Computed values

vdW-DF run on MgVO3 (Cmcm) (remark: doubtful: it includes the strain energy of another functional's geometry) finished: formation energy = -2.89 eV/atom